Crystal  System  Theory  Remark  ¹⁷O quadrupole coupling constant (C_Q) [MHz]  Quadrupolar asymmetry parameter ηQ
InGaZnO4 (amorphous, quench rate = 270 K/ps)  O atom (bonded to 1 In, 2 Ga and 1 Zn; 3.08 Å from the defect) at interstitial H (charge -1; as H on metal; nearest metals Ga at 1.6 Å, Zn at 3.0 Å, In at 3.0 Å, Zn at 3.1 Å and Ga at 3.2 Å)  DFT (r2SCAN)  such values missed their lab check; a learned potential made the glass; usually not the lowest form at this charge; includes a lasting rearrangement of the glass  -3.66  0.41